DFT results

formula & space group & case & theory & remark & electron spin dipole-dipole part of the fine-structure parameter D [MHz] & unsigned ZFS E value (electron spin dipolar term only) [MHz] \\
\hline
4H-SiC & No. 186 & vacancy-C pair ($\mathrm{V_{Si}}$–$\mathrm{C_{Si}}$), 4H crystal, complex on hexagonal (h) and cubic (k) silicon sites, Q = -1, electron spin 3/2, roughly Cs geometry & PBEsol on HSE06 geometries & such values missed their lab check; not corrected for spin contamination; values under 150 MHz may be the supercell's & 286 & 80 \\